Simulation summary

According to WC, LaPdP in P6$_{3}$/mmc has a formation energy of -1.33 eV per atom.

According to r²SCAN, ordered MnSe$_{0.2}$Te$_{0.8}$ in I$\bar{4}$m2 (remark: not the ground state) has a formation energy of -0.61 eV per atom.

According to rev-vdW-DF2, TeSeO$_{4}$ in C2 has a formation energy of -0.93 eV per atom.

According to r²SCAN, Cu$_{7}$Ge in Fm$\bar{3}$m has a formation energy of 0.01 eV per atom.

According to PBEsol, GdSn in Pm$\bar{3}$m has a formation energy of -0.67 eV per atom.

At the MS1 level, ordered Mg$_{0.6}$Hg$_{0.4}$Se in I$\bar{4}$m2 (remark: doubtful: it includes the strain energy of another functional's geometry) shows a formation energy of -0.90 eV per atom.

At the rev-vdW-DF2 level, ZrPt2SSe5 in P3m1 shows a formation energy of -0.71 eV per atom.

At the HSE06 level, Ru$_{2}$MoNiAl$_{4}$ in P4mm shows a formation energy of -0.63 eV per atom.